2H-WS2 (P63/mmc) with Tc on 4.17% of the W sites (7.7×10²⁰ cm⁻³), bulk layered crystal, periodic array of neutral dopants, at the undoped r2SCAN+rVV10 lattice, site symmetry mm2, no spin-orbit coupling
functional: r2SCAN on r2SCAN+rVV10 geometries
remark: not checked against measurements; another form is close in energy, and other methods may prefer it
mean energy of the second-lowest minority-spin Tc d level in the conduction band (above the valence band edge): 2.03 eV
bottom of the second-lowest minority-spin Tc d level in the conduction band (above the valence band edge): 1.88 eV
top of the second-lowest minority-spin Tc d level in the conduction band (above the valence band edge): 2.20 eV
filling of the second-lowest minority-spin Tc d level in the conduction band: 0.0 %
share on Tc of the second-lowest minority-spin Tc d level in the conduction band: 36 %